| crystal | symmetry | functional | result |
|---|---|---|---|
| CsBeSbTe3 | No. 11 | r2SCAN+rVV10 | EFG Vzz (Cs) -5.64 ×10²¹ V/m²; EFG asymmetry (Cs) 0.92; Cs NQCC (absolute value) 0.468 MHz; max. NQR freq. (Cs) 0.091 MHz; EFG Vzz (Be) -0.103 ×10²¹ V/m²; EFG asymmetry (Be) 0.39 |
| LaSc5In4 | No. 123 | r²SCAN | EFG Vzz (La) -10.2 ×10²¹ V/m²; EFG asymmetry (La) 0.00; La NQCC (absolute value) 51.0 MHz; max. NQR freq. (La) 10.9 MHz |
| V2Fe4Al3 | No. 164 | r²SCAN | EFG Vzz (V) 1.47 ×10²¹ V/m²; EFG asymmetry (V) 0.40; V NQCC (absolute value) 1.85 MHz; max. NQR freq. (V) 0.391 MHz |
| Mo2CrPd8 | No. 12 | r²SCAN | EFG Vzz (Mo) 1.87 ×10²¹ V/m²; EFG asymmetry (Mo) 0.46; Mo NQCC (absolute value) 0.995 MHz; max. NQR freq. (Mo) 0.287 MHz; EFG Vzz (Cr) -1.04 ×10²¹ V/m²; EFG asymmetry (Cr) 0.96 |
| Co3B | No. 63 | r²SCAN | EFG Vzz (B) 0.12 ×10²¹ V/m²; EFG asymmetry (B) 0.12; B NQCC (absolute value) 0.114 MHz; max. NQR freq. (B) 0.057 MHz |
| AcRe2O8Br | No. 12 | r²SCAN | EFG Vzz (Ac) 14.3 ×10²¹ V/m²; EFG asymmetry (Ac) 0.13; EFG Vzz (Re) -1.10 ×10²¹ V/m²; EFG asymmetry (Re) 0.20; Re NQCC (absolute value) 51.4 MHz; max. NQR freq. (Re) 15.3 MHz |
| La4SnPSe2 | P2/m | r2SCAN+rVV10 | EFG Vzz (Sn) -1.00 ×10²¹ V/m²; EFG asymmetry (Sn) 0.29; EFG Vzz (P) 0.72 ×10²¹ V/m²; EFG asymmetry (P) 0.63 |
| BaCo2(PO4)2 | No. 147 | r2SCAN+U | EFG Vzz (Ba) -1.66 ×10²¹ V/m²; EFG asymmetry (Ba) 0.00; Ba NQCC (absolute value) 9.47 MHz; max. NQR freq. (Ba) 4.74 MHz; EFG Vzz (Co) 2.06 ×10²¹ V/m²; EFG asymmetry (Co) 0.00 |